{"compound": "Rh2Pt2Ni3Al7", "space_group": "P4/mmm", "method": "MS-PBEl", "volume per atom [A^3/atom]": 13.0}
{"compound": "VAl2Fe", "space_group": "Cccm", "method": "r2SCAN", "DOS within ~0.4 eV of EF [states/eV per atom]": 0.581, "spin polarization near EF [%]": 15.22, "maximum local spin moment [Bohr magnetons]": 2.603}
{"compound": "SrMn2F6", "space_group": "P-31m", "method": "PBEsol+DMFT", "highest long-lived on-site d-electron moment in the paramagnetic (PM) phase [Bohr magnetons]": 4.916, "largest instantaneous d-shell magnetic moment [Bohr magnetons]": 4.925}
{"compound": "Cs4Ag2PAs", "space_group": "Amm2", "system": "-0.8% biaxial strain in the (100) plane", "method": "PBEsol", "computed smallest valence-to-conduction band gap at the same k-point [eV]": 0.903}